When WF6 adsorbed on a full inhibitor layer of acetic acid (bound by AcOH + OH* → C2H3O2* + H2O; 5.4 per nm²) on amorphous Al2O3 with 7.2 OH per nm² (1.11 nm² cell) is calculated with r2SCAN+rVV10 (remark: not checked against measurements; one patch of a glass that a learned potential made; the reference layer relaxed to a lower form; the slab has a lower form), the molecular ΔE_ads (negative for binding) is -0.56 eV.
We ran ωB97M-V//ωB97X-D3(BJ) on the gas-phase dissociative electron attachment e⁻ + GeH2(NHMe2) → GeH(NHMe2) + H⁻ (remark: not checked against measurements) and found that its reaction threshold energy from thermochemistry at 0 K is 2.27 eV.
When an O atom (bonded to 4 Zn; 3.02 Å from the defect) at an O vacancy holding one H (charge -1; as H on metal; the missing O was bonded to 4 Zn; nearest metals Zn at 1.6 Å, Zn at 1.8 Å, Zn at 1.9 Å, Zn at 2.1 Å and Zn at 2.9 Å) in a-GaZnO (Ga:Zn = 1:2) is calculated with r2SCAN (remark: such values missed their lab check; a learned potential made the glass; it may ionize in a larger cell; metals trap two of the electrons, and in HSE06 such forms are almost never as stable as charge +1; the sign means little, as η is near 1), the NQCC C_Q for ¹⁷O is -2.44 MHz and the quadrupole asymmetry parameter η is 0.90.
We ran ωB97M-V//ωB97X-D3(BJ) on the gas-phase dissociation TaFCl⁻ → TaF⁻ + Cl (remark: not checked against measurements; a ground state's spin is unsure) and found that its dissociation energy (T = 0 K) is 5.87 eV.
We ran RPBE//r2SCAN+rVV10 on the reaction Cl* + H* → HCl(g) (recombinative desorption) at neighbouring atoms of two dimers in one row (Si-Cl and Si-H) on otherwise bare Si(001)-2×1 with one Sb atom paired with the first atom in its dimer (lateral cell area of 2.36 nm²) (remark: not checked against measurements) and found that its reaction energy including product desorption is 2.39 eV, its ΔE_rxn (adsorbed products, before desorption) is 2.34 eV and its energy of desorption of the gaseous product is 0.05 eV.
When a copper atom occupying an aluminum lattice site in zinc-blende aluminum antimonide (defect charge -2, concentration 1e20 cm⁻³, carrier-phonon scattering not included) is calculated with r2SCAN + T-matrix and Boltzmann transport (remark: this method missed its lab check on dopants that give free carriers), the lattice thermal conductivity κ_L at 300 K in the mass-only approximation for defect scattering is 51.2 W/m·K.
We ran PBEsol ΔSCF on r2SCAN+rVV10 geometries on a surface Mo atom (bonded to O and 10 Mo, and to Cl of the adsorbate; 1.1 Å below the adsorbate-free surface's top heavy atom; one of 4 alike) beside reacted TaCl5 (split into Cl4Ta (on Mo and O) and Cl (on Mo)) on Mo(110), with half a layer of O in threefold hollows (2×1) (coverage 0.89 per nm²) (remark: its lab check passed, but had no case like this; other products may be lower) and found that its E_B(Mo 3d5/2) (E_F = 0, calibrated to one experimental line) is 228.05 eV and its E_B(Mo 3d5/2) − E_B(substrate Mo 3d5/2) is 0.15 eV.
When an O atom (bonded to 2 In, 1 Ga and 1 Zn; 3.63 Å from the defect) at an O vacancy (charge +2; the missing O was bonded to 2 In and 1 Ga; nearest metals Ga at 2.2 Å, In at 2.5 Å, In at 2.6 Å, Ga at 3.1 Å and In at 3.4 Å) in amorphous phase of In-Ga-Zn-O with 1:4:1 cation stoichiometry is calculated with r2SCAN (remark: such values missed their lab check; a learned potential made the glass), the NQCC C_Q for ¹⁷O is -3.33 MHz and the quadrupole asymmetry parameter η is 0.46.
When an O atom (bonded to 4 In; 3.52 Å from the defect) at interstitial H (charge -1; as a hydroxyl; nearest metals In at 2.5 Å, Ga at 2.5 Å, In at 2.6 Å, In at 2.6 Å and In at 2.9 Å) in a-InGaO (In:Ga = 2:1) is calculated with LAK on r2SCAN geometries (remark: such values missed their lab check; a learned potential made the glass; it may ionize in a larger cell; metals trap two of the electrons, and in HSE06 such forms are almost never as stable as charge +1; includes a lasting rearrangement of the glass), the NQCC C_Q for ¹⁷O is 2.91 MHz.
We ran a collision-limit estimate on ωB97M(2)//PBE0-D3(BJ) with Lindemann falloff on the gas-phase reaction Zr(CH3)2Cp2 → Zr(CH3)Cp2 + CH3 (remark: not checked against measurements) and found that its log10 of an upper bound on the rate constant in s⁻¹ at 300 °C, in 100 Pa of N2 is -5.3.
When Lu,Ta-codoped polar orthorhombic HfO2 (Pca2₁) with 3.12% Lu and 3.12% Ta on the cation sites (σ = 0, Hf30LuTaO64 SQS (one configuration), homogeneous P reversal through P4_2/nmc) is calculated with PBEsol (remark: the same calculation in r2SCAN+rVV10 missed its lab check; real films switch at far lower fields), the intrinsic E_c from the steepest slope of the path (forward) is 18.5 MV/cm and the intrinsic switching field from the maximum slope of the energy path, backward is 18.5 MV/cm.
When gaseous TaCl3(OEt)⁻ (singlet, anion of: trichloro(ethoxo)tantalum) is calculated with ωB97X-D3(BJ), the net Hirshfeld charge on the Ta atom is 0.20 e, the least positive Hirshfeld partial charge among the chlorine atoms is -0.33 e, the most positive Hirshfeld charge on a single Cl atom is -0.31 e and the ethoxide ligand charge (Hirshfeld) is -0.26 e.
We ran DD-RSH-CAM on Ba on Ge's site in GeSi3 (P-4m2) (an ordered alloy) (remark: a further charge may be stable; this method missed its lab check) and found that its most positive stable charge state is 0.00 e.
We ran ωB97M-V//PBE0-D3(BJ) on the gas-phase reaction PH2(NEt2) → PH3 + EtN=CHMe (remark: not checked against measurements) and found that its ΔH(298 K) of reaction is 56.6 kJ/mol, its reaction free energy at 298 K and 1 bar is 8 kJ/mol, its reaction free energy at 500 K and 1 bar is -26 kJ/mol and its reaction free energy at 700 K and 1 bar is -60 kJ/mol.
When gaseous SiOF (name: fluorooxosilicon) is calculated with ωB97M-V without VV10//ωB97X-D3(BJ) (remark: not checked against measurements), the orientationally averaged static electronic polarizability is 4.65 Å3.
We ran r2SCAN+rVV10//rev-vdW-DF2 on the reaction NH3* + O* → NH2* + OH* on Ir(211) (remark: the same calculation in rev-vdW-DF2 missed its lab check; the barrier may be too low, as DFT didn't follow the whole path) and found that its activation energy E_a (reference: reactants adsorbed separately) is 0.89 eV.